Simulation summary

O1 P1 Ru1 Y1 (P4/nmm) by HSE => density of states N(E) averaged over approximately EF ± 0.4 eV 0.209 states/eV per atom
Hf1 S2 Se2 Ta1 (P3m1), neutral selenium-on-sulfur antisite defect (SeS) (next to 3 Ta), 24-atom cell by HSE06+D3(BJ) => density of states N(E) averaged over approximately EF ± 0.4 eV 0.283 states/eV per atom
Se4 Te1 Zr1 (C2/m), neutral tellurium vacancy (VTe), 36-atom cell by r²SCAN+rVV10 (remark: doubtful: the cell, or its vacuum, may be too small for this result) => calculated largest Eg near the Fermi energy 0.829 eV, calculated energy separation between the highest filled and lowest empty states 0.829 eV
cubic dititanium carbide by GGA-PBEsol => density of states N(E) averaged over approximately EF ± 0.4 eV 0.525 states/eV per atom
Al1 Mo1 V6 (Pm-3) by optB86b-vdW => density of states N(E) averaged over approximately EF ± 0.4 eV 1.089 states/eV per atom
Ca6InO8 (Fm-3m), neutral H interstitial, 30-atom cell, from the pure elements by BEEF-vdW (remark: doubtful: it includes the strain energy of another functional's geometry) => formation energy -2.12 eV
As1 Fr1 H1 (C2/m), neutral fluorine at an interstitial site (F_{i}), 36-atom cell, from the pure elements by PET-MAD-S 1.6 (machine-learned potential) (remark: doubtful: it relaxed to a cell whose proportions differ from the given one's by over 8%) => formation energy -4.53 eV
Ni2 Sn3 (R-3c) by DFT-LDA (remark: doubtful: the cell is unstable against strain in DFT) => C44 57.06 GPa, polycrystalline Poisson's ratio ν (Hill average) 0.426
Mo1 Nb1 Ta6 (Cmmm), neutral niobium-on-tantalum antisite defect (NbTa) (next to 8 Ta), 32-atom cell by r²SCAN+SOC => density of states N(E) averaged over approximately EF ± 0.4 eV 1.211 states/eV per atom
Au2 Ti1 Zn2 (Cmcm), (001)-oriented surface, 8.6 Å film by HSEsol (remark: doubtful: it includes the strain energy of another functional's geometry) => surface energy γ 1.51 J m-2
I3 Ir1 Te6 (R-3c), chlorine atom occupying an iodine lattice site (ClI), 1 in 12 by rMGGAC => calculated largest Eg near the Fermi energy 1.502 eV, calculated energy separation between the highest filled and lowest empty states 1.502 eV
Al2 Ca3 Ga4 (C2/m), neutral aluminum-on-calcium antisite defect (AlCa) (12-fold site), 27-atom cell, from the pure elements by HSE (remark: doubtful: it includes the strain energy of another functional's geometry) => formation energy 2.50 eV
Co1 Mg3 Rh3 Ti1 (I212121) by r²SCAN => formation energy from the elements -0.50 eV per atom
BaRhCu2, (11-20) film, about 8 Å thick (on the ordered crystal's own axes), with Ag for the outermost Cu by HSE => work function 3.38 eV
Ag2 S3 Sb1 (Imm2) by r²SCAN (remark: doubtful: the cell's symmetry or starting geometry may have kept it from a lower structure) => density of states N(E) averaged over approximately EF ± 0.2 eV 0.215 states/eV per atom
Ba3Sr3TiO8 (C2/m) by HSEsol => calculated electronic band gap 3.73 eV